DFT results

According to r²SCAN+rVV10//rev-vdW-DF2, the CH adlayer on the Si-terminated Mo5Si3(110) surface (1.01 nm² surface supercell) (remark: not checked against measurements) has an average formation energy per adsorbate at a coverage of 1.0 nm⁻², relative to gas-phase CH4 and H2 of 1.03 eV, an average formation energy per adsorbate at a coverage of 4.0 nm⁻², relative to gas-phase CH4 and H2 of 1.06 eV, an average formation energy per adsorbate at a coverage of 6.0 nm⁻², relative to gas-phase CH4 and H2 of 1.10 eV and an average formation energy per adsorbate at a coverage of 8.0 nm⁻², relative to gas-phase CH4 and H2 of 1.27 eV.

According to ωB97X-D3(BJ), gaseous Mo(allyl)3 (name: tris(allyl)molybdenum) has a min. Mo-C distance (centre to ligand) of 2.186 Å, a longest Mo–C distance from the central atom to a ligand of 2.320 Å, a smallest allyl-Mo-allyl angle of 103 degrees and a largest allyl-Mo-allyl angle of 142 degrees.

At the r2SCAN level, tungsten (Im-3m) (under (110)[1-10] shear, all other stress components relaxed) shows a shortest W–W bond length at peak stress among bonds present in the unstrained crystal of 2.73 Å and a maximum W-W distance at maximum stress among pairs that are neighbors at zero strain of 3.45 Å.

According to r²SCAN + SOC, LiIr (P-6m2) (remark: not checked against measurements) has a square of the intraband plasma energy along the a axis of 47.6 eV² and a squared Drude plasma frequency (ħω_p)² along c of 0.369 eV².

At the HSE06-D3(BJ)//r²SCAN+rVV10 level, the reaction Al* + 3 F* + C2H6(g) → Al vacancy + AlF2(C2H5)(g) + HF(g) at a top Al atom (originally bonded to 5 F) on a-AlF3 (surface unit cell of 1.39 nm²) (remark: r2SCAN+rVV10 missed its lab check on which materials etch; one site of one small amorphous model) shows a ΔE_overall per atom removed of 5.66 eV.

At the HISS level, one F atom replacing one O atom in amorphous In-Ga-Zn oxide (In:Ga:Zn atomic ratio 2:2:1) (on a fourfold O site with Zn (1.98, 1.99 Å) and In (2.13, 2.33 Å) neighbors in the pristine host, Fermi energy at the conduction band edge, with respect to ½F2 and ½O2) (remark: a learned potential made the glass; not checked against measurements; one site in one model) shows a formation energy of the defect in the +1 charge state of -0.67 eV and a formation energy of the defect in the -1 charge state of -0.48 eV.

At the HSE06 on r²SCAN geometries level, a Zn atom (bonded to 4 O; 3.36 Å from the defect) at an O vacancy (charge +2; the missing O was bonded to 1 Ga and 3 Zn; nearest metals Zn at 2.2 Å, Ga at 2.5 Å, Zn at 2.6 Å, Zn at 2.7 Å and Zn at 3.4 Å) in amorphous In-Ga-Zn oxide (In:Ga:Zn = 1:3:6) (remark: such values missed their lab check; a learned potential made the glass) shows a ⁶⁷Zn quadrupole coupling constant (C_Q) of 38.1 MHz.

At the HSE06 on r²SCAN+rVV10 geometries level, HfO2 in the tetragonal P42/nmc structure with Sr replacing 3.12% of the cations, charge-balanced by vacancies on 1.56% of the O sites (cell and ions relaxed to zero stress, single Hf31SrO63 SQS cell) (remark: the same calculation in r2SCAN+rVV10 missed its lab check; the tetragonal cell is distorted, and is tetragonal only on average) shows a total energy relative to the ferroelectric orthorhombic phase (Pca21) of 38.4 meV per formula unit.